Pd5Re in Cmmm, orthorhombic
functional: r2SCAN+rVV10
calculated bandgap energy: 0.00 eV

V2TiSrO8 in P-3m1, trigonal, (11-20) plane strained biaxially by +1.2%
functional: HSE
calculated bandgap energy: 3.78 eV

Sc2Ba2O5 in C2/m, monoclinic
functional: SCAN
calculated bandgap energy: 4.10 eV

MnTa4 in I4/m, tetragonal
functional: HSE
calculated bandgap energy: 0.00 eV

YBaSi4 in P6/mmm, hexagonal
functional: HSE
calculated bandgap energy: 0.00 eV

ordered MgS0.2Se0.2Te0.6 in R3m, rhombohedral, uniaxial strain ∥ [1-100]: +2.4%, transverse dimensions constant
functional: LAK
calculated bandgap energy: 2.42 eV

ZrTi2Se5Te in P3m1, trigonal, +3% equibiaxial strain in (0001), other strain components zero
functional: HSE
calculated bandgap energy: 0.00 eV

AlBa2P2 in Cmc2_1, orthorhombic
functional: HSE
calculated bandgap energy: 0.00 eV

Ba3NiO4 in R-3c, +1% biaxial strain in the (0001) plane, other dimensions held
functional: HSE
calculated bandgap energy: 3.46 eV

In3GaP3Bi in Cm
functional: revTPSS
calculated bandgap energy: 0.00 eV

CH3SnNO in Pnma, orthorhombic
functional: r2SCAN+rVV10
calculated bandgap energy: 5.02 eV

Be2Si2P3Bi in C2
functional: sX-LDA
calculated bandgap energy: 0.62 eV

Al5CuCo4 in R-3m, rhombohedral, (0001) plane strained biaxially by +3%
functional: DFT-LDA
calculated bandgap energy: 0.00 eV

AgSe2O5 in C2/c, -1.5% biaxial strain in the (001) plane
functional: HSE06+D3(BJ)
calculated bandgap energy: 0.00 eV

SnY3Mg2 in P-3m1, trigonal
functional: vdW-DF-cx
calculated bandgap energy: 0.00 eV

L21 AlCo2Nb, under uniaxial strain of -1.5% in the [001] direction
functional: HSE
calculated bandgap energy: 0.00 eV